Calculated properties

formula & space group & method & shortest distance from Pd to its first shell of neighbours [Å] & longest distance from Pd to its first shell of neighbours [Å] \\
\hline
Pd$_3$Au$_2$Ga$_2$ & C2/m & DFT (r2SCAN) & 2.498 & 2.902 \\
Pd$_5$NiGe$_4$ & Pm & DFT (r2SCAN) & 2.454 & 3.237 \\
Ca$_2$Pd$_6$Ga & C2/m & DFT (r2SCAN) & 2.459 & 3.204 \\
Pd$_5$Ag & C2/m & DFT (r2SCAN) & 2.760 & 2.814 \\
Pd$_3$Se$_4$ & C2/m & DFT (r2SCAN) & 2.530 & 2.943 \\
Fe$_5$Co$_3$NiPd & Cm & DFT-PBEsol & 2.474 & 2.830 \\
V5Pd & C2/m & DFT (r2SCAN) & 2.635 & 3.042 \\